Simulation summary

As substituting for Si at the coincidence interface of Si-terminated CoSi2(111) with N-terminated wurtzite AlN(000-1), substituting for Si 1.0 Å from the interface plane, one solute atom per 1.10 nm², matched at 9:13 surface cells, rotated by 13.9°, AlN strained by 0.7% and 0.7% by DFT (r2SCAN) (remark: not checked against measurements; an idealized interface, with no sites tried inside the AlN) -> impurity segregation energy with respect to a substitutional lattice site in bulk CoSi<sub>2</sub> (negative if bound) 0.31 eV
CoSi<sub>2</sub>(111)/bcc Ta(110) coincidence interface with Si-terminated CoSi<sub>2</sub>, Cl on a Si site, substituting on the most open Si site, one solute atom per 1.22 nm², matched at 5:8 surface cells, rotated by 24.7°, Ta strained by 0.5% and -1.5% by DFT (r2SCAN) (remark: not checked against measurements; an idealized interface, with no sites tried inside the Ta) -> impurity segregation energy with respect to a substitutional lattice site in bulk CoSi<sub>2</sub> (negative if bound) -0.89 eV
S on the Co site at the CSL interface between Si-terminated CoSi<sub>2</sub>(111) and Si-terminated 3C-SiC(111), one solute atom per 1.10 nm², matched at 9:13 surface cells, rotated by 13.9°, SiC strained by 1.5% and 1.5% by RPBE (remark: not checked against measurements; an idealized interface, with no sites tried inside the SiC) -> solute binding energy at the most stable site relative to a substitutional site in bulk CoSi<sub>2</sub>, negative if bound -0.50 eV
B occupying an interfacial Si site in the coincidence-matched Si-terminated CoSi<sub>2</sub>(111)/Ti(0001) heterostructure, one solute atom per 0.86 nm², matched at 7:12 surface cells, rotated by 10.9°, Ti strained by -2.2% and -2.2% by DFT (r2SCAN) (remark: not checked against measurements; an idealized interface, with no sites tried inside the Ti; the partner has distorted; may depend strongly on the coverage; the host has moments that may be an artifact; the interface was relaxed in a higher electronic state) -> solute binding energy at the most stable site relative to a substitutional site in bulk CoSi<sub>2</sub>, negative if bound -1.66 eV
Ru substituting for Si at the coincidence interface of Si-terminated CoSi2(111) with Ru(0001), substituting for Si 0.9 Å from the interface plane, one solute atom per 0.86 nm², matched at 7:13 surface cells, rotated by 5.2°, Ru strained by 2% and 2% by DFT (r2SCAN) (remark: not checked against measurements; an idealized interface, with no sites tried inside the Ru) -> impurity segregation energy with respect to a substitutional lattice site in bulk CoSi<sub>2</sub> (negative if bound) 1.20 eV
CoSi<sub>2</sub>(111) (Si-terminated)/WC-type TaN(0001) (Ta-terminated) CSL interface with Cl in place of Co, one solute atom per 0.86 nm², matched at 7:12 surface cells, rotated by 10.9°, TaN strained by -2.2% and -2.2% by DFT (r2SCAN) (remark: not checked against measurements; an idealized interface, with no sites tried inside the TaN; the solute relaxes over 1 Å off that site) -> solute binding energy at the most stable site relative to a substitutional site in bulk CoSi<sub>2</sub>, negative if bound -0.26 eV
Cu-for-Si substitution at the Σ9 (221)[1-10] symmetric tilt grain boundary in CaF2-structured CoSi<sub>2</sub>, one solute atom per 1.27 nm² by RPBE (remark: not checked against measurements) -> solute binding energy at the most stable site relative to a substitutional site in bulk CoSi<sub>2</sub>, negative if bound -0.53 eV